According to r²SCAN, monoclinic hafnium dioxide (P2_1/c, No. 14) (monoclinic baddeleyite, a < b < c, β = 100°, under uniaxial compressive stress along [010]) (remark: not checked against measurements; in r2SCAN an instability sets in before the peak) has a ratio of theoretical strength to Young's modulus (σth/E) of 0.098. According to r²SCAN, orthorhombic nickel monosilicide (Pnma, No. 62) (MnP prototype, b < a < c setting, [100] tensile loading, other stresses relaxed to zero) (remark: this method missed its lab check; not well converged with the k-mesh, so an early peak may not be real) has a ratio of theoretical strength to Young's modulus (σth/E) of 0.029. At the r²SCAN level, cubic aluminium (Fm-3m, No. 225) (under [110] uniaxial compressive stress) (remark: not checked against measurements; in r2SCAN an instability sets in before the peak) shows a ratio of theoretical strength to Young's modulus (σth/E) of 1.074. According to r²SCAN, tetragonal indium metal (I4/mmm, No. 139) (body-centred tetragonal structure, in tension along [110], other stresses relaxed) (remark: this method missed its lab check; in r2SCAN the structure is unstable, or nearly so, even before it's strained; so low a stress is rough, and there may be a later peak; the functionals may not fail in the same way; earlier instabilities weren't tested) has a ratio of theoretical strength to Young's modulus (σth/E) of 0.013.